Simulation summary

The (105) surface of TlCu2Te2 (I4/mmm) was studied in r2SCAN+rVV10, where its surface energy equals 0.4 J/m2.